Calculated properties

When the band of the Si-O stretch of O bonded to Hf and Si (mixed with the Hf-O stretch of O bonded to Hf and Si; one mode per cell) at the reacting site after the step O-HfCl3* + H2Se → O-HfCl2(SeH)* + HCl (earlier: HfCl4 binds at O-H and loses Cl as HCl) on α-cristobalite SiO2(101) with 4.9 single silanols per nm² (1.6 nm² cell) is calculated with PBEsol (remark: not checked against measurements; the product may have lower forms), the surface-normal component of the infrared intensity per cell is 290 km/mol.

When the band of the Si-Cl stretch of Cl bonded to Si (one mode per cell) at the reacting site before the step Cl* + H* → HCl(g) (with one atom from each of two neighbouring top atoms that aren't dimerised (SiH-Cl and GeH-H); each site atom also has an outer H) on (001) face of silicon (2×1 structure, rest of the surface covered with H) (cell covering 2.4 square nanometres) is calculated with PBEsol (remark: not checked against measurements; rough, from few k-points), the in-plane IR intensity per cell (x + y) is 8.6 km/mol.

We ran PBEsol on the band of the rock of NH2 bonded to Si (the lower in wavenumber of 2 such; one mode per cell) at the reacting site after the step N-MoF5* + NH3 → N-MoF4(NH2)* + HF (earlier: MoF6 binds at N-H and loses F as HF; one surface proton had also moved) on β-Si3N4(0001) with NH2 and NH coverages of 6.0 and 6.0 nm⁻² (cell covering 1.5 square nanometres) (remark: not checked against measurements; the product may have lower forms; rough, from few k-points) and found that its in-plane IR intensity per cell (x + y) is 400 km/mol.